Q: What does r2SCAN give for Tm5Co4Ge10 [P4/mbm]?
A: The mean atoms-in-molecules (AIM) charge on Tm is 1.60 e, the mean atoms-in-molecules (AIM) charge on Co is -0.53 e and the mean atoms-in-molecules (AIM) charge on Ge is -0.59 e.

Q: What does r2SCAN+rVV10 give for La4BiSb2N2 [C2/m]?
A: The mean atoms-in-molecules (AIM) charge on La is 1.67 e, the mean atoms-in-molecules (AIM) charge on Bi is -0.76 e, the mean atoms-in-molecules (AIM) charge on Sb is -1.28 e and the mean atoms-in-molecules (AIM) charge on N is -1.68 e.

Task: estimate the r2SCAN result for CuRuO(AsO4) [P-1].
Answer: mean atoms-in-molecules (AIM) charge on Cu 1.13 e, mean atoms-in-molecules (AIM) charge on Ru 1.69 e, mean atoms-in-molecules (AIM) charge on As 2.78 e and mean atoms-in-molecules (AIM) charge on O -1.12 e

Task: estimate the r2SCAN result for ordered Ta<sub>0.5</sub>Nb<sub>0.5</sub>Mn<sub>2</sub> [P-3m1].
Answer: mean atoms-in-molecules (AIM) charge on Ta 0.56 e, mean atoms-in-molecules (AIM) charge on Nb 0.64 e and mean atoms-in-molecules (AIM) charge on Mn -0.30 e

Task: estimate the r2SCAN result for LaSeS [I4/mmm].
Answer: mean atoms-in-molecules (AIM) charge on La 1.89 e, mean atoms-in-molecules (AIM) charge on Se -0.60 e and mean atoms-in-molecules (AIM) charge on S -1.29 e

Q: What does r2SCAN give for intermetallic Ti<sub>4</sub>ZnAl<sub>11</sub> [P4mm]?
A: The mean atoms-in-molecules (AIM) charge on Ti is 0.92 e, the mean atoms-in-molecules (AIM) charge on Zn is -0.79 e and the mean atoms-in-molecules (AIM) charge on Al is -0.26 e.

Task: estimate the r2SCAN result for YNi11Si [C2/m].
Answer: mean atoms-in-molecules (AIM) charge on Y 1.76 e, mean atoms-in-molecules (AIM) charge on Ni -0.19 e and mean atoms-in-molecules (AIM) charge on Si 0.36 e

Q: What does r2SCAN give for intermetallic Ca<sub>6</sub>Mg<sub>2</sub>In [P-3m1]?
A: The mean atoms-in-molecules (AIM) charge on Ca is 1.03 e, the mean atoms-in-molecules (AIM) charge on Mg is -2.02 e and the mean atoms-in-molecules (AIM) charge on In is -2.15 e.

Task: estimate the r2SCAN+rVV10 result for C11H15N3O3 [P21].
Answer: mean atoms-in-molecules (AIM) charge on C 0.33 e, mean atoms-in-molecules (AIM) charge on H 0.07 e, mean atoms-in-molecules (AIM) charge on O -0.77 e and mean atoms-in-molecules (AIM) charge on N -0.76 e

Q: What does r2SCAN give for intermetallic Fe<sub>4</sub>Au [I4/m]?
A: The mean atoms-in-molecules (AIM) charge on Fe is 0.24 e and the mean atoms-in-molecules (AIM) charge on Au is -0.97 e.

Task: estimate the r2SCAN result for Y<sub>2</sub>MgZrO (yttrium magnesium zirconium oxide) [P4/mmm].
Answer: mean atoms-in-molecules (AIM) charge on Y 1.03 e, mean atoms-in-molecules (AIM) charge on Mg 0.63 e, mean atoms-in-molecules (AIM) charge on Zr -1.10 e and mean atoms-in-molecules (AIM) charge on O -1.60 e

Q: What does r2SCAN give for KLiPdF<sub>6</sub> (potassium lithium palladium fluoride) [P312]?
A: The mean atoms-in-molecules (AIM) charge on K is 0.93 e, the mean atoms-in-molecules (AIM) charge on Li is 0.92 e, the mean atoms-in-molecules (AIM) charge on Pd is 1.89 e and the mean atoms-in-molecules (AIM) charge on F is -0.62 e.